Simulation summary

r2SCAN predicts that LaMg3 (Fm-3m) has a real relative permittivity (n² − k²) at 633 nm of 1.3 and an optical dielectric constant (imaginary part, 633 nm) of 32.

r2SCAN gives Ta3Sb2S6 (P63/mcm, #193) a real relative permittivity (n² − k²) at 633 nm of 8.4 and an optical dielectric constant (imaginary part, 633 nm) of 12.

r2SCAN+rVV10 gives CsKHg2Sb2 (P-3m1, #164) a real relative permittivity (n² − k²) at 633 nm of 13 and an optical dielectric constant (imaginary part, 633 nm) of 8.8.

r2SCAN predicts that ScMg2Cu (Cmcm, #63) has a real relative permittivity (n² − k²) at 633 nm of -13 and an optical dielectric constant (imaginary part, 633 nm) of 16.

r2SCAN predicts that Zr5In (P-62m) has a real relative permittivity (n² − k²) at 633 nm of -5.3 and an optical dielectric constant (imaginary part, 633 nm) of 27.

r2SCAN predicts that La2Rh3AuGe4 (P-4m2, #115) has a real relative permittivity (n² − k²) at 633 nm of -2.4 and an optical dielectric constant (imaginary part, 633 nm) of 11.

r2SCAN predicts that Sc2Zn3Ga4 (Cmce, #64) has a real relative permittivity (n² − k²) at 633 nm of -5.7 and an optical dielectric constant (imaginary part, 633 nm) of 27.

r2SCAN gives Y6NiS5 (C2/m, #12) a real relative permittivity (n² − k²) at 633 nm of -1.6 and an optical dielectric constant (imaginary part, 633 nm) of 8.3.